Simulation summary

MoN in P63/mmc, +1% biaxial strain in the (0001) plane by PBE+rVV10L → density of states at the Fermi level 0.391 states/eV per atom, energy relative to the unstrained cell 4.370 meV/atom, mean in-plane stress, positive in tension 6.958 GPa
Ti$_{4}$In$_{2}$SiO in P$\bar{3}$m1, No. 164 by PBE → density of states at the Fermi level 0.808 states/eV per atom
WTiO4 in Cmmm, -1% biaxial strain in the (010) plane by PBE → density of states at the Fermi level 0.612 states/eV per atom, energy relative to the unstrained cell 4.298 meV/atom, mean in-plane stress, positive in tension -6.390 GPa
ZrMoP in P$\bar{6}$2m, No. 189, -1.6% (0001) biaxial strain by optB88-vdW → density of states at the Fermi level 0.455 states/eV per atom
TaNbC in P3m1, No. 156, +3% (11$\bar{2}$0) biaxial strain by LDA → density of states at the Fermi level 0.250 states/eV per atom, energy relative to the unstrained cell 37.05 meV/atom, mean in-plane stress, positive in tension 14.20 GPa
CaIrO$_{3}$ in Cmcm, No. 63 by r2SCAN (remark: doubtful) → density of states at the Fermi level 0.293 states/eV per atom, largest spin moment on one atom 0.431 μB
Ta$_{4}$Ge$_{3}$C in P$\bar{4}$3m, No. 215 by LDA → density of states at the Fermi level 0.515 states/eV per atom
PbAlSiH in P3m1, No. 156 by LDA → density of states at the Fermi level 0.153 states/eV per atom, mean Fermi velocity 5.919 10⁵ m/s
Ru in Fm-3m by LAK → density of states at the Fermi level 1.123 states/eV per atom, mean Fermi velocity 6.640 10⁵ m/s
D019 Mg$_{0.75}$Cd$_{0.25}$ by PBE (remark: doubtful: the k-mesh, or the interpolation on it, may be too coarse) → density of states at the Fermi level 0.393 states/eV per atom
Mn6AuGaC2 in P4/mmm by WC → density of states at the Fermi level 0.944 states/eV per atom, spin polarisation near the Fermi level -16.87 %, largest spin moment on one atom 2.836 μB
Mn2FePd in P4/mmm by optB88-vdW → density of states at the Fermi level 0.698 states/eV per atom, mean Fermi velocity 2.710 10⁵ m/s, spin polarisation near the Fermi level 60.92 %, largest spin moment on one atom 3.298 μB
hexagonal MgB$_{2}$, uniaxial ε_[1$\bar{1}$00] = +4.5%, ε$_{⊥}$ = 0 by PBE → density of states at the Fermi level 0.238 states/eV per atom, mean Fermi velocity 8.430 10⁵ m/s, energy relative to the unstrained cell 23.74 meV/atom, uniaxial stress, positive in tension 17.25 GPa
dhcp Cu by PBEsol → density of states at the Fermi level 0.304 states/eV per atom, mean Fermi velocity 9.714 10⁵ m/s
Co2GaAl in P4/mmm by PBEsol → density of states at the Fermi level 0.534 states/eV per atom, mean Fermi velocity 2.543 10⁵ m/s
LaNbC$_{2}$ in R$\bar{3}$m, No. 166, using the YNbC$_{2}$ cell parameters by LDA+U → density of states at the Fermi level 0.177 states/eV per atom, mean Fermi velocity 4.818 10⁵ m/s